Calculated properties

- Ti2SnN [R3m], (11-20) surface, 9.2 Å film: DFT (PBEsol) D(E) averaged from about 0.2 eV below to about 0.2 eV above EF 0.641 states/eV per atom
- In2PAs [P4/mmm]: HSE06 hybrid DFT D(E) averaged from about 0.2 eV below to about 0.2 eV above EF 0.469 states/eV per atom, ⟨vF⟩ 7.015 10⁵ m/s
- Rh3Cu [I4/mmm], (100)-oriented surface, 9.3 Å film: r2SCAN meta-GGA D(E) averaged from about 0.2 eV below to about 0.2 eV above EF 1.671 states/eV per atom
- Ta2W [Cmcm], (001)-oriented surface, 9.2 Å film: r2SCAN meta-GGA D(E) averaged from about 0.2 eV below to about 0.2 eV above EF 0.885 states/eV per atom
- ScTi2N2 [Immm]: r2SCAN meta-GGA D(E) averaged from about 0.2 eV below to about 0.2 eV above EF 0.504 states/eV per atom
- FeNi2 [I41/amd], (101) surface, 10.3 Å film: r2SCAN meta-GGA D(E) averaged from about 0.2 eV below to about 0.2 eV above EF 0.688 states/eV per atom, spin polarization P close to the Fermi level -52.75 %, largest local spin magnetic moment μ_spin 3.330 μB
- Y3Se2 [R-3c]: HSE06 hybrid DFT D(E) averaged from about 0.2 eV below to about 0.2 eV above EF 0.628 states/eV per atom
- Ba2PdGa2 [C2/m], (010)-oriented surface, 8.6 Å film: DFT (PBEsol) D(E) averaged from about 0.2 eV below to about 0.2 eV above EF 0.876 states/eV per atom